According to r2SCAN+rVV10, CdGa₃P₅Sn (#1) has a calculated density of 4.50 g cm⁻³, an energy relative to competing phases of 19 meV per atom and a cohesive energy of the solid of 3.52 eV/atom.
According to r2SCAN+rVV10, O₉Sr₆Y₂ (#164) has a calculated density of 5.19 g cm⁻³ and a cohesive energy of the solid of 6.00 eV/atom.
At the r²SCAN level, CaYRh4 (F-43m) shows a calculated density of 8.53 g cm⁻³, an energy relative to competing phases of -7 meV per atom, a cohesive energy of the solid of 5.28 eV/atom and a DOS at the Fermi level of 0.66 per eV per atom.
According to r²SCAN, MgMo2N3 (P63/mmc) has a calculated density of 7.28 g cm⁻³, an energy relative to competing phases of 54 meV per atom, a cohesive energy of the solid of 5.39 eV/atom and a DOS at the Fermi level of 0.20 per eV per atom.
According to r²SCAN, B₆O₁₂SZn₄ (#217) has a calculated density of 4.13 g cm⁻³, an energy relative to competing phases of -28 meV per atom and a cohesive energy of the solid of 5.74 eV/atom.
According to r²SCAN, F₂HTm (#62) has a calculated density of 7.60 g cm⁻³.
At the r²SCAN level, Na5LiAl2F12 (R-3) shows a calculated density of 3.01 g cm⁻³ and a cohesive energy of the solid of 4.64 eV/atom.
According to r²SCAN, CuGaAl4Se8 (P-42m) has a calculated density of 4.34 g cm⁻³, an energy relative to competing phases of 9 meV per atom and a cohesive energy of the solid of 3.83 eV/atom.
At the r²SCAN level, BaFTe (#129) shows a calculated density of 5.26 g cm⁻³, an energy relative to competing phases of 137 meV per atom, a cohesive energy of the solid of 4.39 eV/atom and a DOS at the Fermi level of 0.17 per eV per atom.
According to GGA-PBEsol, AgCa₈Pd₇ (#221) has a calculated density of 5.74 g cm⁻³, an energy relative to competing phases of 19 meV per atom and a DOS at the Fermi level of 0.38 per eV per atom.
According to r2SCAN+rVV10, w-BN (P63mc) has a calculated density of 3.50 g cm⁻³, an energy relative to competing phases of 42 meV per atom and a cohesive energy of the solid of 6.92 eV/atom. Measurements on it find a density of 3.49 g/cm³ (wurtzite, 296 K). Measurements on BN (phase not stated) find a cohesive energy of 306.13 kcal/mol (single crystal, 0 K).
According to r²SCAN, Ag₄Au₄Li (#139) has a calculated density of 13.33 g cm⁻³, a cohesive energy of the solid of 3.15 eV/atom and a DOS at the Fermi level of 0.229 per eV per atom.
At the r²SCAN level, YScO3 (Pnma) shows a calculated density of 4.93 g cm⁻³, an energy relative to competing phases of 15 meV per atom and a cohesive energy of the solid of 7.19 eV/atom. When it is measured, the density is 4.931 g/cm³ (perovskite, from unit-cell volume).
At the r²SCAN level, ZnTiWO6 (P21) shows a calculated density of 5.96 g cm⁻³, an energy relative to competing phases of 79 meV per atom and a cohesive energy of the solid of 5.92 eV/atom.
According to r2SCAN+rVV10, Tb2MnO4(PO4) (I-4m2) has a calculated density of 5.87 g cm⁻³ and an energy relative to competing phases of 45 meV per atom.
According to r²SCAN, GePt₆Y₂ (#12) has a calculated density of 14.56 g cm⁻³, an energy relative to competing phases of 8 meV per atom, a cohesive energy of the solid of 6.17 eV/atom and a DOS at the Fermi level of 0.36 per eV per atom.
According to r²SCAN, ScMg3Al4B16 (P6/mmm) has a calculated density of 3.08 g cm⁻³, an energy relative to competing phases of 11 meV per atom, a cohesive energy of the solid of 5.36 eV/atom and a DOS at the Fermi level of 0.08 per eV per atom.
At the r²SCAN level, GaO (Imm2) shows a calculated density of 4.65 g cm⁻³ and a cohesive energy of the solid of 4.57 eV/atom.
According to r²SCAN, P₂Zn₃ (#206) has a calculated density of 4.70 g cm⁻³, an energy relative to competing phases of 25 meV per atom and a cohesive energy of the solid of 2.48 eV/atom. In the lab, P2Zn3 (P42/nmc) shows a density of 4.55 g/cm³ (288 to 298 K).
At the r²SCAN level, HReV₂ (#119) shows a calculated density of 11.08 g cm⁻³, an energy relative to competing phases of 90 meV per atom and a DOS at the Fermi level of 0.38 per eV per atom.
According to r²SCAN, Au₂PaSn (#194) has a calculated density of 13.74 g cm⁻³, an energy relative to competing phases of -11 meV per atom, a cohesive energy of the solid of 4.57 eV/atom and a DOS at the Fermi level of 0.13 per eV per atom.
At the r²SCAN level, Co₅Ge₅Li₃Ta₂Ti₃ (#160) shows a calculated density of 8.34 g cm⁻³, an energy relative to competing phases of 2 meV per atom and a cohesive energy of the solid of 4.81 eV/atom.
According to r²SCAN, HfSeTe (#10) has a calculated density of 7.16 g cm⁻³, an energy relative to competing phases of 11 meV per atom and a DOS at the Fermi level of 0.03 per eV per atom.
According to GGA-PBEsol, Zr4B6S (P63/mmc) has a calculated density of 6.18 g cm⁻³, an energy relative to competing phases of 15 meV per atom and a DOS at the Fermi level of 0.12 per eV per atom.
At the r²SCAN level, Li5BaYCdBiSb3 (P3m1) shows a calculated density of 5.28 g cm⁻³, an energy relative to competing phases of 26 meV per atom and a cohesive energy of the solid of 2.94 eV/atom.
At the r²SCAN level, Sr21La6O26 (Imm2) shows a calculated density of 5.50 g cm⁻³, an energy relative to competing phases of 71 meV per atom, a cohesive energy of the solid of 5.43 eV/atom and a DOS at the Fermi level of 0.06 per eV per atom.
At the r²SCAN level, LiPb₂ (#164) shows a calculated density of 8.61 g cm⁻³, a cohesive energy of the solid of 2.56 eV/atom and a DOS at the Fermi level of 0.293 per eV per atom.
At the r2SCAN+U level, BaCu₁₄O₈ (#50) shows a calculated density of 5.82 g cm⁻³ and an energy relative to competing phases of 9 meV per atom.
At the GGA-PBEsol level, Ba4HgSi (P21/m) shows a calculated density of 5.68 g cm⁻³, an energy relative to competing phases of 33 meV per atom and a DOS at the Fermi level of 0.93 per eV per atom.
According to r²SCAN, CaO₃Zr (#148) has a calculated density of 4.36 g cm⁻³, an energy relative to competing phases of 17 meV per atom and a cohesive energy of the solid of 6.84 eV/atom. As measured, CaO3Zr (perovskite type, Pnma) has a density of 4.621 g/cm³ (X-ray cell volume).
At the r²SCAN level, Al₄NaO₂₇Re₄W₃ (#7) shows a calculated density of 6.10 g cm⁻³, an energy relative to competing phases of 40 meV per atom and a DOS at the Fermi level of 0.09 per eV per atom.
According to vdW-DF-cx, CaYTe2 (P-3m1) has a calculated density of 5.39 g cm⁻³, an energy relative to competing phases of 19 meV per atom and a DOS at the Fermi level of 0.36 per eV per atom.